Calculated properties

Q: What does DFT (r2SCAN) give for a (21-34)-oriented surface of ordered In1.5Ga0.5O3 (R-3, No. 148) (InO-terminated, with InO2 beneath)?
A: The shift of the outer O atoms toward the vacuum, relative to the slab midplane is 0.03 angstrom and the shift of the outer In atoms toward the vacuum, relative to the slab midplane is -0.32 angstrom.

Task: estimate the DFT (r2SCAN) result for the V(Sr)⁰ defect in Sr4RuO6 (R-3c, No. 167) (site 6a at 0 0 0.25, Sr-rich).
Answer: unrelaxed defect formation energy 5.17 eV and Δμ_tot 0.0 μ_B